Pr6RuBr10 (P-1), (011) surface, ending in Br over Br (out of PrBr), Br, Pr, Pr (out of PrBr) and PrBr, from the bulk band edges; r2SCAN+rVV10 (remark: 4f levels left out); electron affinity χ: 3.70 eV
Cd4Te2SeS (#121), (001) slab, outermost layer a half-occupied layer of Cd, subsurface 2 Te, from the bulk band edges; HSE06; electron affinity χ: 4.20 eV
AgAlGeO4 (#82), (112) slab, outermost layer a half-occupied layer of O, subsurface AgAlGe, from the bulk band edges; HSE06; electron affinity χ: 3.83 eV
Ga3AlSb4 (#215), (100) slab, outermost layer a half-occupied layer of Ga, subsurface 2 Sb, from the bulk band edges; r2SCAN+rVV10; electron affinity χ: 3.84 eV
Y4Zr3O12 (#2), (01-1) slab, outermost layer 2 O, subsurface O, from the bulk band edges; r2SCAN; electron affinity χ: 1.98 eV
Tl2AlF5 (Cmcm), (100) surface, ending in half a plane of Tl over F, from the bulk band edges; r2SCAN; electron affinity χ: 2.03 eV
CsTaB2O6 (Pmn21), (100) surface, ending in O over O and B, from the bulk band edges; r2SCAN; electron affinity χ: 4.05 eV
Ag2InBSe4 (#82), (110) slab, outermost layer AgBSe2, subsurface Se, from the bulk band edges; HSE06; electron affinity χ: 4.58 eV
SrCu(SeO3)2 (#15), (201) slab, outermost layer a half-occupied layer of Sr, subsurface SeO, from the bulk band edges; HSE06; electron affinity χ: 2.83 eV
C10H18MnN2O8 (#14), (010) slab, outermost layer 2 H (out of 3 H), subsurface CH (out of CH2O), H, HN, CH, HO (out of CH2O), CO, H (out of 3 H) and CO2, from the bulk band edges; r2SCAN+rVV10; electron affinity χ: 1.38 eV
MgZn7O8 (#156), (10-10) slab, outermost layer MgZnO2, subsurface Zn2O2, from the bulk band edges; r2SCAN; electron affinity χ: 4.11 eV
Ba2W3O10 (#12), (100) slab, outermost layer a half-occupied layer of O, subsurface O, from the bulk band edges; r2SCAN+U; electron affinity χ: 3.38 eV